Simulation summary

At the r²SCAN level, neutral antisite Pt on the Ni sublattice (Pt_Ni) (next to 4 Fe, 3 Mn, 4 Ni and 1 Pt) in monoclinic MnFe2Pt2Ni5 intermetallic (C2/m) (30-site supercell, all Δμ = 0 relative to the elemental phases) shows an E_f of -0.42 eV. According to HSE, a neutral N vacancy (V_N) (site 2 of 5) in trigonal In5GaN5Sb (P3m1) (36-site supercell, all Δμ = 0 relative to the elemental phases) (remark: doubtful: it includes the strain energy of another functional's geometry) has an E_f of 1.78 eV. At the rev-vdW-DF2 level, neutral antisite La on the Pt sublattice (La_Pt) (site 1 of 2) in orthorhombic La5Pt2Sn intermetallic (Fmmm) (32-site supercell, all Δμ = 0 relative to the elemental phases) (remark: doubtful: it includes the strain energy of another functional's geometry) shows an E_f of 3.44 eV. According to LDA, neutral Li in an interstitial position (Li_i) in tetragonal Ba3Sc2O7 (barium scandium oxide) (I4/mmm) (60-site supercell, all Δμ = 0 relative to the elemental phases) (remark: doubtful: it includes the strain energy of another functional's geometry) has an E_f of -2.60 eV. At the r²SCAN level, neutral antisite Al on the Pt sublattice (Al_Pt) (site 1 of 2) in monoclinic Pt3Cu2Al10 intermetallic (C2/m) (45-site supercell, all Δμ = 0 relative to the elemental phases) (remark: doubtful) shows an E_f of 3.01 eV. At the HSE level, a neutral Ni vacancy (V_Ni) in Heusler Ni2CuSb (32-site supercell, all Δμ = 0 relative to the elemental phases) (remark: doubtful: it includes the strain energy of another functional's geometry) shows an E_f of 0.20 eV. At the GGA-PBEsol level, a neutral N vacancy in K2SrNiN6O12 (Fm-3) (44-atom cell, from the pure elements) shows an E_f of 1.45 eV. At the vdW-DF2 level, neutral H in an interstitial position (H_i) in hexagonal Co3Ni intermetallic (P63/mmc) (cobalt-rich, 24 atoms/cell) (remark: doubtful: it includes the strain energy of another functional's geometry) shows an E_f of 0.81 eV. According to LDA, neutral H in an interstitial position (H_i) in tetragonal VCuAl intermetallic (I4mm) (27-site supercell, all Δμ = 0 relative to the elemental phases) (remark: doubtful: it includes the strain energy of another functional's geometry) has an E_f of -0.40 eV. At the LDA level, neutral interstitial La (La_i) in monoclinic La2Se3 (lanthanum selenide) (P21/m) (selenium-rich, 30 atoms/cell) (remark: doubtful: it includes the strain energy of another functional's geometry) shows an E_f of 3.53 eV. According to r²SCAN, a neutral Cd vacancy (V_Cd) (site 1 of 4) in monoclinic Cd4HgZn3Se8 (cadmium mercury zinc selenide) (Cm) (32-site supercell, all Δμ = 0 relative to the elemental phases) has an E_f of 3.48 eV. According to r2SCAN+SOC, a neutral Pd-on-Ga antisite in Ba2RhPdGa (P4/nmm) (30-atom cell, from the pure elements) (remark: doubtful: it includes the strain energy of another functional's geometry) has an E_f of 1.63 eV.